Computed values

At the DFT-PBE level, CuCo$_6$Ni (space group Pm, no. 6) shows a total magnetic moment per atom of 1.3 μ_B/atom.
At the hybrid DFT (HSE06) level, LiDySe$_2$ (space group R$\bar{3}$m, no. 166) shows a total magnetic moment per atom of 1.2 μ_B/atom.
According to DFT (LDA), Li$_4$Mn$_3$NiO$_8$ (space group R$\bar{3}$m, no. 166) (remark: not the ground state) has a total magnetic moment per atom of 0.6 μ_B/atom.
At the DFT-PBEsol level, Na$_2$MnGeS$_4$ (space group I$\bar{4}$2m, no. 121) ((110) in-plane biaxial strain of -3.6%) shows a total magnetic moment per atom of 0.0 μ_B/atom.